Ti$_{2}$W$_{2}$C$_{3}$ (R$\bar{3}$m) was studied in r²SCAN, where its theoretical VBM–CBM gap equals 0.00 eV. Within PBEsol, WCo4Rh4 (Cm) (-1% biaxial strain in the (100) plane) is found to have a net spin moment of 0.56 μB per atom. Within r²SCAN, Sr3CaAu6Ag2 (F222) (at 0.5 GPa) is found to have a density of states N(E) averaged over approximately E$_{F}$ ± 0.4 eV of 0.336 states/eV per atom. TiCu$_{3}$ (Pm$\bar{3}$m) (lattice fixed to that of TiPd$_{3}$) was studied in HSE06, where its theoretical VBM–CBM gap equals 0.00 eV. Within GFN1-xTB (tight binding), InB$_{6}$As$_{7}$ (R3) is found to have a bulk elastic modulus of 130 GPa. TiIr$_{2}$Ga (I4/mmm) (under uniaxial strain of -2% in the [001] direction) was studied in MS1, where its density of states N(E) averaged over approximately E$_{F}$ ± 0.2 eV equals 0.237 states/eV per atom and its avg. Fermi velocity v$_{F}$ equals 7.277 10⁵ m/s. VW$_{3}$O$_{8}$ (Immm) was studied in PBEsol, where its average volume per atom equals 10.7 Å³ per atom. Al$_{7}$P$_{6}$Sb (Cm) (under uniaxial strain of +0.75% in the [010] direction) was studied in PBEsol, where its average electron effective mass equals 0.32 m_e. Within PET-OMat-S (machine-learned potential), Re$_{3}$Ir (Pm$\bar{3}$m) (under biaxial strain of +2% in the (001) plane) is found to have an average volume per atom of 15.1 Å³ per atom. Al7P5Sb2 (R3m) was studied in PBEsol, where its E$_{form}$ equals -0.37 eV/atom. Sc$_{3}$InO$_{6}$ (R3) was studied in SevenNet-l3i5 (machine-learned potential) (remark: without LO-TO splitting), where its highest-frequency Γ mode without LO–TO splitting equals 604 cm-1. Within PBEsol, NiGe$_{2}$P$_{3}$ (Cm) (lattice fixed to that of NiSi$_{2}$P$_{3}$) is found to have a density of states N(E) averaged over approximately E$_{F}$ ± 0.4 eV of 0.254 states/eV per atom. CoAlGe (P4/nmm) was studied in r²SCAN, where its a equals 3.986 Å, its c lattice constant equals 5.497 Å, its ρ$_{calc}$ equals 6.029 g/cm³ and its nearest-neighbor distance averaged over all atoms equals 2.406 Å. WMoSSe3 (Pm) (-0.8% uniaxial strain along [010]) was studied in r2SCAN+D3(BJ), where its a equals 5.667 Å, its unit-cell parameter b equals 3.241 Å, its c lattice constant equals 12.92 Å, its ρ$_{calc}$ equals 7.680 g/cm³, its nearest-neighbor distance averaged over all atoms equals 2.463 Å and its minimum first-shell distance around Mo equals 2.406 Å. MoSeTe (C2/m) was studied in r2SCAN+rVV10, where its E$_{form}$ equals -0.30 eV/atom. TaMoCo$_{5}$Pt (P4/mmm) (lattice fixed to that of TaMoCo$_{5}$Ni) was studied in MGGAC, where its density of states N(E) averaged over approximately E$_{F}$ ± 0.2 eV equals 0.356 states/eV per atom, its degree of spin polarisation around E$_{F}$ equals -12.23 % and its maximum spin magnetic moment on a single atom equals 0.669 μ_B. Within PBEsol+D3(BJ), Cd$_{2}$Zn$_{3}$SSe$_{4}$ (R3m) is found to have an average volume per atom of 23.1 Å³ per atom. In3AlP2Sb2 (Cm) was studied in r²SCAN, where its hole effective mass (harmonic mean over directions) equals 0.125 m_e. Within PBEsol, Fe$_{5}$Al$_{3}$ (Im$\bar{3}$m) is found to have a net spin moment of 0.55 μB per atom. barium plutonate (Pm$\bar{3}$m) was studied in PBEsol+SOC (remark: doubtful), where its density of states N(E) averaged over approximately E$_{F}$ ± 0.2 eV equals 0.725 states/eV per atom. BaCrS$_{2}$ (P4/nmm) (under biaxial strain of +3% in the (001) plane) was studied in r²SCAN, where its net spin moment equals 1.00 μB per atom. La$_{5}$Pb$_{2}$O$_{12}$ (C2/m) was studied in HISS, where its average volume per atom equals 16.2 Å³ per atom. Rh2ZnPdBi8 (I4/mmm) was studied in LDA, where its density of states N(E) averaged over approximately E$_{F}$ ± 0.4 eV equals 0.366 states/eV per atom. Within PBEsol, HgZnS$_{2}$ (R3m) is found to have a lowest q = 0 optical phonon frequency ν$_{opt}$ (minus sign if imaginary) of 37.76 cm-1.